Calculated properties

formula  symmetry  case  theory  result  lab value
Hf1 O6 Pb2 Ti1  Amm2, #38  -  GGA-PBE  unit-cell parameter a 4.048 Å; b-axis length 8.047 Å; lattice parameter c 8.604 Å; calculated density 8.732 g/cc; nearest-neighbor distance averaged over all atoms 2.043 Å; Ti–neighbour distance averaged over the 5 closest atoms 1.965 Å  -
(100)-oriented C1 Hf1 Si1 Ti1 surface  Pmn21, #31  7.6 Å slab  GGA-PBEsol  work function 3.30 eV  -
(10-11)-oriented titania surface  P3221, #154  7.8 Å slab  GGA-PBE  electron affinity 4.41 eV  TiO2 (rutile, P42/mnm): electron affinity = 4 eV (single crystal, vacuum-reduced n-type, derived using Au work function 4.9 eV, Au Schottky barrier height)
(110)-oriented C2 Hf1 Zr1 surface  P4/mmm, #123  11.5 Å slab  rev-vdW-DF2  mean density of states in a window of roughly ±0.2 eV centred on EF 0.192 states/eV per atom  -
HfTi2WSi8  Pm  neutral Ti vacancy (site 1 of 2), 24-atom cell  GGA-PBEsol  mean density of states in a window of roughly ±0.4 eV centred on EF 0.304 states/eV per atom  -
(11-20)-oriented hexagonal zinc telluride surface  P63mc, #186  6.4 Å slab  PBE+D3(BJ)  E_vac − E_VBM 5.20 eV  ZnTe (cubic): ionisation energy = 5.76 eV (298 K, photoelectric threshold)
(010)-oriented Rh2O3(II)-type aluminium oxide surface  -  7.2 Å slab  MACE-MPA-0 (machine-learned potential)  γ_surf 1.92 J/m^2  Al2O3 (phase not stated): mean surface energy = 0.9 J/m²
TaNbAl6  P4/mmm  neutral Al vacancy (next to 8 Al, 2 Nb and 2 Ta), 32-atom cell  GGA-PBE  mean density of states in a window of roughly ±0.4 eV centred on EF 0.322 states/eV per atom  -